First-principles data

- 3C-silicon carbide (space group F-43m), Rh_Si: HSE06 (remark: a lower state may be missing) PL FWHM (300 K, hole capture, initial charge 0) 0.38 eV